First-principles data

Compound, Symmetry, Theory, Bulk modulus B0 [GPa]
Al₂Y₆ON, "Fm3̄m, No. 225", r2SCAN, 91
Y3IrPd2Sn3, P-62m, r2SCAN, 111
InHfCu₂, "Fm3̄m, No. 225", r2SCAN, 137
Zn₁₀Rh₁₈FeB₈, "P4/mbm, No. 127", r2SCAN, 218
Ni₄ErAs₂, "P4₂/mnm, No. 136", r2SCAN, 165
Sn₂TeS, "R3̄m, No. 166", r2SCAN+rVV10, 52
Pd4PtAu4, I4/mmm, r2SCAN, 180
NbPd5Pt6, Immm, r2SCAN, 232
Ga₄CuFeMg₂, "Amm2, No. 38", r2SCAN, 83
In₂CuSr, "Cmcm, No. 63", r2SCAN, 46
Au₃RhCa₄, "R3̄m, No. 166", r2SCAN, 59
Ca₂P₂O₇·2H₂O, "P1̄, No. 2", r2SCAN, 50
GaZnCa, "Pnma, No. 62", r2SCAN, 55
InNiMg, "Fddd, No. 70", r2SCAN, 87
In₆AgSr, "P4/mmm, No. 123", r2SCAN, 46
Bi₄RhNi₂, "C2/m, No. 12", r2SCAN, 82
AlSr₂Ba, "P4mm, No. 99", r2SCAN, 16
BiGa₂Rh₅Y₂, "P4/mbm, No. 127", r2SCAN, 145
Y₂S₃, "C2/m, No. 12", r2SCAN+rVV10, 54
La2Y7, P-31m, r2SCAN, 34
A15 V₃Sb, -, r2SCAN, 188
CoMoTaTi, "F4̄3m, No. 216", r2SCAN, 197
Pt₉RuMg₂, "P4/mmm, No. 123", r2SCAN, 217
Ag₃Zr₂, "P4/nmm, No. 129", r2SCAN, 119